Compound; Space group; System; Functional; Remark; Result
GaSiTaO₆; P4₂nm; at 7.5 GPa; PBE; -; hole eff. mass (directional harmonic avg.) 1.678 m_e
YInS₂Cl₂; -; 2D sheet; PBE; doubtful; hole eff. mass (directional harmonic avg.) 1.315 m_e
ordered In₀.₂Al₀.₈Sb; R3m; -; r2SCAN; -; hole eff. mass (directional harmonic avg.) 0.200 m_e
PbTe; -; sheet; WC; -; hole eff. mass (directional harmonic avg.) 0.432 m_e
Ca₂PF; P3̄m1; -; PBE+D3(BJ); -; hole eff. mass (directional harmonic avg.) 0.448 m_e
CaYScTe₂Se₂; P2/m; -; optB88-vdW; -; hole eff. mass (directional harmonic avg.) 0.290 m_e
MgMnO3; R-3; -; PBEsol; doubtful; hole eff. mass (directional harmonic avg.) 3.765 m_e
matlockite (PbFCl); P4/nmm; +3% isotropic strain within the (001) plane; PBE; -; "hole eff. mass (directional harmonic avg.) 1.428 m_e; E_strain 6.160 meV atom⁻¹; average in-plane stress (tensile positive) 1.582 GPa"
CaBi₂SnO₆; R3̄; -0.75% isotropic strain within the (0001) plane; SCAN; doubtful; hole eff. mass (directional harmonic avg.) 3.889 m_e
ZrSi₃O₈; C2/m; -; PBEsol; -; hole eff. mass (directional harmonic avg.) 1.563 m_e
Sc₂In₃Ga₃O₁₂; R3; -; PBEsol; doubtful; hole eff. mass (directional harmonic avg.) 2.916 m_e
ScAlB2N4; P1; P1 order with 67% unlike pairs; LDA; -; hole eff. mass (directional harmonic avg.) 1.202 m_e
ZrSiC2; P63mc; -; rVV10; -; hole eff. mass (directional harmonic avg.) 0.240 m_e
RuIn3; P42/mnm; +3% uniaxial strain along [001], other dimensions held; PBEsol; doubtful: the gap is so narrow that the bands may be inverted; hole eff. mass (directional harmonic avg.) 0.304 m_e
YBiAl2O6; I-42m; -; PBE; doubtful; hole eff. mass (directional harmonic avg.) 1.553 m_e
ordered AlSe₀.₅S₀.₅; -; 2D sheet; PBE+D3(BJ); doubtful; hole eff. mass (directional harmonic avg.) 3.005 m_e
ordered MoS₁.₅Se₀.₅; P3m1; -; PBE+D3(BJ); -; hole eff. mass (directional harmonic avg.) 0.783 m_e
YSc₂AlN₄; Cm; -0.75% isotropic strain within the (100) plane; PBEsol; doubtful: the gap is so narrow that the bands may be inverted; hole eff. mass (directional harmonic avg.) 0.537 m_e
SnGeSi₂O₈; Cmm2; -; PBEsol; -; hole eff. mass (directional harmonic avg.) 1.385 m_e
ilmenite LN; -; -; PBE; -; hole eff. mass (directional harmonic avg.) 1.824 m_e
Sr2ZrPbO6; Fm-3m; on the lattice of Ba2ZrPbO6; PBEsol; doubtful; hole eff. mass (directional harmonic avg.) 1.300 m_e
Cu2GaBiSe4; I-4; -; PBEsol; -; hole eff. mass (directional harmonic avg.) 0.780 m_e
Sr₃HfTi₂O₉; P3̄m1; -; PBEsol; doubtful; hole eff. mass (directional harmonic avg.) 1.155 m_e
Zn₃S₂Se; P3m1; -; GLLB-SC; -; hole eff. mass (directional harmonic avg.) 0.430 m_e